First-principles data

Q: What does PBEsol give for Sr2GaTaO6 [P4/mcc]?
A: The calculated electronic band gap is 3.20 eV.

Q: What does HSE03 give for monoclinic Li12Cl9I2Br [C2/m]?
A: The calculated electronic band gap is 4.74 eV.

Task: estimate the PBE result for the (1 1 0) facet of α-germanium (4.0 Å thick hydrogen-passivated film).
Answer: calculated electronic band gap 1.71 eV

Q: What does LDA give for the (1 1 0) facet of cubic Li (lithium) [Fm-3m] (d_slab = 9.2 Å)?
A: The calculated electronic band gap is 0.00 eV.
Measurements on bulk Li (phase not stated) find a band gap of 0 eV (a metal, no gap).

Q: What does HSEsol give for a (001)-cut slab of ordered PtGe0.5Si0.5 (thickness t ≈ 11 Å (ordered-cell indices), Pb substitution at the outermost Si sites)?
A: The calculated electronic band gap is 0.00 eV.

Q: What does LDA give for the (110) surface of TiVGe2Si2 [F222] (4.1 Å film)?
A: The calculated electronic band gap is 0.00 eV.

Task: estimate the HSE06@PBE result for the (11-20) surface of GaAlN2 [P3m1] (4.7 Å film).
Answer: calculated electronic band gap 2.82 eV

Task: estimate the PBEsol result for the (11-20) facet of trigonal AlYN2 [P3m1] (d_slab = 5.2 Å).
Answer: calculated electronic band gap 1.26 eV